Computed values

Formula & Space group & Method & Remark & Hole mass (harmonic mean over directions) [m_e] \\
\hline
InGaSe2 & R3m & PBE+D3 & doubtful: the gap is so narrow that the bands may be inverted & 0.103 \\